Calculated properties

NbMoSiC3 (space group P3m1), P3m1 order with 14% unlike pairs by r²SCAN -> unit-cell parameter a 3.319 Å, unit-cell edge length c 15.74 Å, crystallographic density D_x 5.593 g/cc, avg. NN distance r_NN 1.976 Å
RhCu4Al5 (space group C2/m) by PBEsol -> Debye temperature from elastic constants 486.6 K